Computed values

With r²SCAN+rVV10 with HSE06 band edges, we obtain for the SrWO$_4$(001)/t-HfO$_2$(001) interface a valence-band edge of SrWO$_4$ above that of HfO$_2$ of -0.53 eV and a conduction-band edge of SrWO$_4$ above that of HfO$_2$ of -0.89 eV. Calculations on the GaSb(111)A/Mg$_4$Ta$_2$O$_9$(0001) interface with r²SCAN+rVV10 with HSE06 band edges yield a valence-band edge of GaSb above that of Mg$_4$Ta$_2$O$_9$ of 3.72 eV and a conduction-band edge of GaSb above that of Mg$_4$Ta$_2$O$_9$ of -1.55 eV. Calculations on the BaNiO3 (10-10)/Sr3V2O8 (0001) interface with r²SCAN+rVV10 with HSE06 band edges yield a valence-band edge of BaNiO$_3$ above that of Sr$_3$V$_2$O$_8$ of -0.12 eV and a conduction-band edge of BaNiO$_3$ above that of Sr$_3$V$_2$O$_8$ of -2.16 eV. With r²SCAN+rVV10 with HSE06 band edges, we obtain for the TiPtSn(110)/Cu$_3$NbS$_4$(110) interface a valence-band edge of TiPtSn above that of Cu$_3$NbS$_4$ of 1.04 eV and a conduction-band edge of TiPtSn above that of Cu$_3$NbS$_4$ of -0.34 eV. Calculations on the AgYTe$_2$(001)/cubic C(100) interface with r²SCAN+rVV10 with HSE06 band edges yield a valence-band edge of AgYTe$_2$ above that of C of 0.56 eV and a conduction-band edge of AgYTe$_2$ above that of C of -3.31 eV. Calculations on the BaAu$_2$P$_4$(111)/AgInS$_2$(103) interface with r²SCAN+rVV10 with HSE06 band edges yield a valence-band edge of BaAu$_2$P$_4$ above that of AgInS$_2$ of 0.61 eV and a conduction-band edge of BaAu$_2$P$_4$ above that of AgInS$_2$ of -0.08 eV. With r²SCAN+rVV10 with HSE06 band edges, we obtain for Cmcm KCuO2(110) on Pna21 ZnGeN2(100) a valence-band edge of KCuO$_2$ above that of ZnGeN$_2$ of -1.65 eV and a conduction-band edge of KCuO$_2$ above that of ZnGeN$_2$ of -1.97 eV. Calculations on the Si$_2$N$_2$O(110)/BeS(110) interface with r²SCAN+rVV10 with HSE06 band edges yield a valence-band edge of Si$_2$N$_2$O above that of BeS of -0.28 eV and a conduction-band edge of Si$_2$N$_2$O above that of BeS of 2.29 eV. Calculations on the rhombohedral GeTe(11$\bar{2}$0)/BeO(11$\bar{2}$0) interface with r²SCAN+rVV10 with HSE06 band edges yield a valence-band edge of GeTe above that of BeO of 3.77 eV and a conduction-band edge of GeTe above that of BeO of -5.12 eV. With r²SCAN+rVV10 with HSE06 band edges, we obtain for the ZnTe(110)/Li$_3$NbO$_4$(110) interface a valence-band edge of ZnTe above that of Li$_3$NbO$_4$ of 2.98 eV and a conduction-band edge of ZnTe above that of Li$_3$NbO$_4$ of -0.46 eV. With r²SCAN+rVV10 with HSE06 band edges, we obtain for the Cs$_2$Se$_3$(010)/tetragonal BaTiO$_3$(100) interface a valence-band edge of Cs$_2$Se$_3$ above that of BaTiO$_3$ of 1.87 eV and a conduction-band edge of Cs$_2$Se$_3$ above that of BaTiO$_3$ of 0.23 eV. Calculations on the BiFeO$_3$(11$\bar{2}$0)/Ge(110) interface with r²SCAN+rVV10 with HSE06 band edges yield a valence-band edge of BiFeO$_3$ above that of Ge of -2.51 eV and a conduction-band edge of BiFeO$_3$ above that of Ge of 0.20 eV. Calculations on the GaP(100)/ZnSnP$_2$(100) interface, coincidence cell 3 with r²SCAN+rVV10 (remark: not checked against measurements) yield a valence-band edge of GaP above that of ZnSnP$_2$ of -0.22 eV and a conduction-band edge of GaP above that of ZnSnP$_2$ of 0.27 eV. Calculations on the MgSiAs$_2$(001)/ZnSnP$_2$(100) interface, coincidence cell 3 with HSE (remark: not checked against measurements) yield a valence-band edge of MgSiAs$_2$ above that of ZnSnP$_2$ of 0.06 eV and a conduction-band edge of MgSiAs$_2$ above that of ZnSnP$_2$ of 0.10 eV. Calculations on the As$_2$Te$_3$(001)/Zn$_3$Mo$_2$O$_9$(001) interface with r²SCAN+rVV10 with HSE06 band edges yield a valence-band edge of As$_2$Te$_3$ above that of Zn$_3$Mo$_2$O$_9$ of 2.12 eV and a conduction-band edge of As$_2$Te$_3$ above that of Zn$_3$Mo$_2$O$_9$ of -1.62 eV. Calculations on the CuAlTe$_2$(001)/GaSb(100) interface, coincidence cell 2 with HSE (remark: not checked against measurements) yield a valence-band edge of CuAlTe$_2$ above that of GaSb of -0.28 eV and a conduction-band edge of CuAlTe$_2$ above that of GaSb of 1.18 eV. Calculations on the GdTaO$_4$(001)/Gd$_3$NbO$_7$(010) interface with r²SCAN+rVV10 with HSE06 band edges (remark: 4f levels left out) yield a valence-band edge of GdTaO$_4$ above that of Gd$_3$NbO$_7$ of -0.98 eV and a conduction-band edge of GdTaO$_4$ above that of Gd$_3$NbO$_7$ of 0.36 eV. With r²SCAN+rVV10 with HSE06 band edges, we obtain for the Cu$_2$GeS$_3$(010)/Ag$_2$O$_3$(010) interface a valence-band edge of Cu$_2$GeS$_3$ above that of Ag$_2$O$_3$ of 0.89 eV and a conduction-band edge of Cu$_2$GeS$_3$ above that of Ag$_2$O$_3$ of 0.42 eV. Calculations on the Cu$_3$TaTe$_4$(110)/RbTmO$_2$(0001) interface with r²SCAN+rVV10 with HSE06 band edges (remark: 4f levels left out) yield a valence-band edge of Cu$_3$TaTe$_4$ above that of RbTmO$_2$ of -0.53 eV and a conduction-band edge of Cu$_3$TaTe$_4$ above that of RbTmO$_2$ of -4.02 eV. With r²SCAN+rVV10 with HSE06 band edges, we obtain for the Sr$_2$Si(100)/SiO$_2$(001) (I$\bar{4}$2d) interface a valence-band edge of Sr$_2$Si above that of SiO$_2$ of 6.71 eV and a conduction-band edge of Sr$_2$Si above that of SiO$_2$ of -0.32 eV. With r²SCAN+rVV10 with HSE06 band edges, we obtain for the RuSi(110)/BeO(11$\bar{2}$0) interface a valence-band edge of RuSi above that of BeO of 4.82 eV and a conduction-band edge of RuSi above that of BeO of -4.07 eV. Calculations on the KLaTe$_2$(01$\bar{1}$2)/CaPdF$_6$(11$\bar{2}$0) interface with r²SCAN+rVV10 with HSE06 band edges yield a valence-band edge of KLaTe$_2$ above that of CaPdF$_6$ of 3.29 eV and a conduction-band edge of KLaTe$_2$ above that of CaPdF$_6$ of 0.81 eV. Calculations on Pmc21 InGaN2(110) [wurtzite (10-10)] on P42/mnm MgF2(101) with r²SCAN+rVV10 with HSE06 band edges yield a valence-band edge of InGaN$_2$ above that of MgF$_2$ of 4.62 eV and a conduction-band edge of InGaN$_2$ above that of MgF$_2$ of -3.42 eV. With r²SCAN+rVV10 with dielectric-dependent hybrid r²SCAN band edges, we obtain for the Si$_3$Ge(112) [diamond structure (110)]/BeTe(110) interface (remark: not checked against measurements) a valence-band edge of Si$_3$Ge above that of BeTe of 0.72 eV and a conduction-band edge of Si$_3$Ge above that of BeTe of -1.21 eV.